## MgO (magnesium monoxide) [No. 225], complex of F on the O site and B on the Mg site (F_O–B_Mg), charge +2, Cs symmetry, atom: the defect's F, with 5 Mg as neighbours
DFT-r2SCAN results
largest eigenvalue of the on-site force-constant matrix (all other atoms held fixed): 7.34 eV/Å²
middle eigenvalue of the on-site force-constant matrix with all other atoms held fixed: 6.27 eV/Å²
on-site force constant along the softest direction (all other atoms fixed): 6.11 eV/Å²

## Hf0.5Zr0.5O2/SiO2 bilayer on (001) silicon, Si atom (bonded to 4 O at 1.59 to 1.69 Å; 2.5 Å from the defect's centre; 0.9 Å into the amorphous SiO2 from the SiO2/Hf0.5Zr0.5O2 interface nearest the channel's lower face) at interstitial H (charge -1; 1.6 Å into the amorphous Hf0.5Zr0.5O2 from the SiO2/Hf0.5Zr0.5O2 interface nearest the channel's lower face) in a stack
DFT-HSE06 results
remark: one small model of the interface; includes a wider rearrangement of the stack
ground-state Si partial charge from intrinsic atomic orbitals: 1.76 e

## amorphous multicomponent oxide with In, Ga and Zn cations in a mole ratio of 3:1:1, 13 non-hydroxyl O atoms (those within 4 Å of the defect) at interstitial H (charge -1; as a hydroxyl; nearest metals Zn at 2.3 Å, In at 2.4 Å, In at 2.5 Å, In at 3.0 Å and In at 3.2 Å)
DFT-r2SCAN results
remark: not checked against measurements; a learned potential made the glass; it may ionize in a larger cell; metals trap two of the electrons, and in HSE06 such forms are almost never as stable as charge +1; without the cell's charged background, about 0.2 eV higher per unit of positive charge
average O 1s XPS binding-energy shift (initial-state approximation, referenced to the same atoms without the defect): -0.09 eV

## 5-layer stack of BN in Ab Bc Cb Ba Ab stacking, site letters run upward through the stack, cations lowercase and anions uppercase
optB86b-vdW results
remark: not checked against measurements; this method probably binds layers somewhat too strongly
per-interface interlayer cohesive energy: 25.43 meV Å⁻²

## Ge diffusion in bulk hcp Ru
DFT-PBEsol results
remark: the same calculation in r2SCAN missed its lab check
activation energy for diffusion (including any defect formation energy): 4.74 eV

## a free-standing (112) film of 8 cation layers cut from tetragonal (P42/nmc) ZrO2, indexed on a 3.6 × 3.6 × 5.2 Å cell, with 1 NH3 taken up on each face per 37 Å² cell
r2SCAN on r2SCAN+rVV10 geometries results
remark: not checked against measurements; the bare film is only metastable; it may have no barrier to the lower form; only metastable
total-energy change on adsorption per NH3 added to the pristine slab (negative if stabilizing): -1.408 eV

## gas-phase reaction Nb(CH3)3Cl2 + HI → Nb(CH3)2Cl2I + CH4
r2SCAN-D4//ωB97X-D3(BJ) results
remark: the same calculation in ωB97M-V missed its lab check on activation energies
activation enthalpy ΔH‡ at 298 K for the singlet pathway from isolated reactants: 21.4 kJ/mol

## TiO2/ZrO2 superlattice (rutile phase, (100) stacking), superlattice of 7 and 1 alternating cation planes, stress-free, P2, ideal rutile axes, clamped single domain at 0 K
r2SCAN+rVV10 with PBEsol's Born charges and ε∞ results
remark: this method missed its lab check; the rutile cell can't hold a distortion that may lower it; functionals disagree on whether it's polar; the cell is polar, so this may be a frozen ferroelectric's response; undoped rutile TiO2 comes out much too soft
avg. static dielectric constant κ: 1250
static k value (out of plane): 164
static dielectric constant along a: 164
zero-frequency dielectric constant for E ∥ b: 232
static ε_r along c: 3350